Computed values

CsP$_{2}$AtO$_{8}$ in C2/m, no. 12
functional: r2SCAN
E$_{form}$: -1.81 eV per atom

Sr2PdZn3 in Pmm2
functional: r2SCAN
E$_{form}$: -0.40 eV per atom